{"compound": "Bi6TeS5Se3", "system": "two-dimensional structure", "method": "GGA-PBEsol", "IP [eV]": 5.97}
{"compound": "GaAl2P3", "space_group": "P3m1, No. 156", "system": "(11-20) face, film 3.9 angstroms in thickness", "method": "HSE06@PBE", "IP [eV]": 6.38}
{"compound": "antifluorite magnesium silicide", "system": "(110) face, film 4.5 angstroms in thickness", "method": "PBE+D3(BJ)", "IP [eV]": 3.74}
{"compound": "Ti2SeS", "space_group": "Imm2, No. 44", "system": "(100) face, film 6.6 angstroms in thickness", "method": "rev-vdW-DF2", "IP [eV]": 4.07}
{"compound": "SrSnS2", "space_group": "P21/c, No. 14", "system": "(010) face, film 5.8 angstroms in thickness", "method": "HSE06@PBE", "IP [eV]": 4.23}
{"compound": "wurtzite MgSe", "space_group": "P63mc", "system": "(11-20) surface, 6.3 Å film", "method": "HSE06@PBE", "IP [eV]": 6.77}
{"compound": "SnGeSSe", "space_group": "Pmc21, No. 26", "system": "two-dimensional structure, number of layers: 2", "method": "rev-vdW-DF2", "remark": "doubtful", "IP [eV]": 5.04}
{"compound": "In2PSb", "space_group": "P3m1, No. 156", "system": "(11-20) face, film 6.6 angstroms in thickness", "method": "GGA-PBEsol", "IP [eV]": 5.04}